Simulation summary

ScNi₂Si₃ in I4/mmm by r2SCAN meta-GGA => a 3.784 Å, cell parameter along the c axis 23.55 Å, crystal density 4.859 g/cm3, avg. NN distance rNN 2.344 Å, minimum first-shell coordination distance d_min of Sc 2.869 Å, distance from Sc to its farthest first-shell neighbor 3.026 Å
PtSn2Nb2S10 in P-3m1, at 4 GPa by r2SCAN+D3(BJ) => a 3.487 Å, cell parameter along the c axis 27.19 Å, crystal density 5.446 g/cm3, avg. NN distance rNN 2.473 Å, minimum first-shell coordination distance d_min of Sn 2.514 Å, distance from Sn to its farthest first-shell neighbor 2.514 Å